BN [F-43m], pair made of a Mg atom occupying a B lattice site and a Mg atom occupying a B lattice site, charge -1, spin 1/2, about C2v symmetry, nucleus: B with 4 N at 1.51 to 1.58 Å, 2.95 Å from the atom with the most spin, mean of 4 alike by hybrid DFT (HSE06) => CQ(¹¹B) -0.50 MHz, EFG asymmetry (Vxx − Vyy)/Vzz 0.81, atomic spin population (Voronoi partitioning) -0.004 electrons, s-orbital spin population in the atom's PAW sphere -0.001 electrons, p contribution to the site's PAW-sphere spin magnetisation -0.003 electrons
silanol-terminated SiO₂(101) in the α-cristobalite structure, αOH = 4.9 OH/nm² (single silanols only), reaction O-Fe(iPr-amd)* + H2O → O-Fe(OH)* + HiPr-amd (co-reactant's ligand exchange; following O-H* + Fe(iPr-amd)2 → O-Fe(iPr-amd)* + HiPr-amd; the grafted Fe is bonded to one O and one OH of the surface; iPr-amd = N,N'-diisopropylacetamidinato), 1.63 nm² cell by rev-vdW-DF2//r2SCAN+rVV10 (remark: r2SCAN+rVV10 missed its lab check on barriers; a higher saddle may lie on the way; a lower path may exist) => Ea from the adsorbed state 0.61 eV, energy of the transition state above the separated reactants -0.11 eV, Eb,rev referenced to the adsorbed products 0.98 eV, Ea,overall incl. desorption (largest energy increase from any state to a later one) 1.66 eV